Simulation summary

According to r2SCAN+D3(BJ), trigonal SnSTe (space group P3m1, No. 156) ([0001] axis strained uniaxially by +1%) has a density of states within about 0.4 eV of the Fermi level of 0.263 states/eV per atom, an energy relative to the unstrained cell of 0.195 meV/atom and a uniaxial stress, positive in tension of 0.228 GPa.
At the PBE+D3(BJ) level, trigonal Ta4WS8 (space group P-3m1, No. 164) shows a density of states within about 0.4 eV of the Fermi level of 0.469 states/eV per atom.